Relaxed structures from a DFT study of Ti at the Σ5 (001) twist grain boundary in fcc Cu

They can include metastable forms and reference structures, such as a clean host or a free molecule. Learned potentials proposed many of the starting structures, and made any amorphous part.

A bicrystal and its third vector (Cu74Ti, net moment 0.7 μB), relaxed in r2SCAN:
75
Lattice="5.6536 0 -0.0023 0 5.6536 0.0017 -2.8333 -0.5176 27.5436" pbc="T T T"
Cu 1.954 0.36 0.176
Cu 4.258 1.352 0.188
Cu 0.768 2.534 0.178
Cu 5.428 4.837 0.182
Cu 2.545 2.011 1.916
Cu 4.772 3.126 1.918
Cu 1.431 4.238 1.913
Cu 3.656 5.354 1.917
Cu 0.28 0.859 1.979
Cu 1.981 0.29 3.721
Cu 4.225 1.424 3.721
Cu 0.841 2.56 3.722
Cu 3.1 3.685 3.73
Cu -0.29 4.807 3.708
Cu 0.274 0.854 5.502
Cu 2.535 1.99 5.517
Cu 4.798 3.123 5.512
Cu 1.402 4.252 5.512
Cu 3.673 5.38 5.513
Cu 1.974 0.293 7.299
Cu 4.236 1.428 7.3
Cu 0.836 2.55 7.3
Cu 3.097 3.688 7.303
Cu -0.289 4.817 7.312
Cu 0.282 0.863 9.091
Cu 2.536 1.99 9.091
Cu -0.863 3.119 9.093
Cu 1.408 4.246 9.091
Cu 3.664 5.391 9.091
Cu 1.97 0.315 10.902
Cu 4.213 1.426 10.901
Cu 0.86 2.557 10.9
Cu 3.101 3.67 10.901
Cu -0.292 4.82 10.86
Cu 0.115 0.847 12.708
Cu -0.696 3.138 12.704
Cu 1.387 4.411 12.703
Cu 3.682 5.222 12.71
Ti 2.54 1.992 12.916
Cu -0.289 4.828 14.675
Cu 3.062 0.308 14.901
Cu 0.843 1.481 14.9
Cu -1.421 2.527 14.901
Cu 2.018 3.699 14.897
Cu 0.275 3.163 16.65
Cu 1.379 -0.258 16.65
Cu -0.854 0.846 16.65
Cu 2.536 2.005 16.676
Cu 3.694 4.265 16.653
Cu 3.093 0.302 18.442
Cu 0.829 1.448 18.445
Cu -1.414 2.564 18.445
Cu 1.976 3.707 18.445
Cu -0.29 4.831 18.456
Cu 1.4 -0.255 20.237
Cu -0.862 0.873 20.239
Cu 2.532 2.005 20.225
Cu 0.273 3.14 20.249
Cu -1.986 4.266 20.238
Cu 3.095 0.31 22.018
Cu 0.837 1.435 22.026
Cu -1.435 2.57 22.028
Cu 1.976 3.703 22.027
Cu -0.296 4.841 22.04
Cu 1.424 -0.246 23.835
Cu -0.888 0.868 23.83
Cu 2.538 1.983 23.831
Cu 0.271 3.137 23.769
Cu -2.005 4.293 23.834
Cu 0.761 1.461 25.567
Cu -1.404 2.64 25.561
Cu 1.944 3.631 25.573
Cu -0.233 4.813 25.569
Cu -2.565 0.321 25.789
Cu 0.259 3.163 27.502
